| compound | space group | system | theory | density-of-states mass of the electrons by G0W0 [mₑ] |
|---|---|---|---|---|
| Ge4TeSe3 | R3m | - | G0W0 from r2SCAN, with spin-orbit coupling where it matters, at 300 K | 0.32 |
| tetragonal BaTiO₃ | - | - | G0W0 from r2SCAN, with spin-orbit coupling where it matters, at 300 K | 1.46 |
| In2TiO5 | Pnma | - | G0W0 from r2SCAN, with spin-orbit coupling where it matters, at 300 K | 0.29 |
| AgIn2AsS2 | I-4m2 | - | G0W0 from r2SCAN, with spin-orbit coupling where it matters, at 300 K | 0.09 |
| Ga₂Te₃ | Cc | - | G0W0 from r2SCAN, with spin-orbit coupling where it matters, at 300 K | 0.50 |
| CaSnN₂ | Pna2₁ | - | G0W0 from r2SCAN, with spin-orbit coupling where it matters, at 300 K | 0.25 |
| ordered InSe₀.₇₅S₀.₂₅ | P6₃mc | - | G0W0 from r2SCAN, with spin-orbit coupling where it matters, at 300 K | 0.15 |
| B-Nb₂O₅ | C2/c | - | G0W0 from r2SCAN, with spin-orbit coupling where it matters, at 300 K | 2.67 |
| PbTi₂O₆ | C2/m | - | G0W0 from r2SCAN, with spin-orbit coupling where it matters, at 300 K | 0.78 |
| Ba₂La₃Ti₃NbO₁₅ | P3c1 | - | G0W0 from r2SCAN, with spin-orbit coupling where it matters, at 300 K | 3.37 |
| BiInO₄ | P2/c | start: HSE06, carriers: electrons | G0W0 from HSE06, with spin-orbit coupling where it matters, at 300 K | 0.17 |
| Zn2SnSiP4 | I-4 | - | G0W0 from r2SCAN, with spin-orbit coupling where it matters, at 300 K | 0.53 |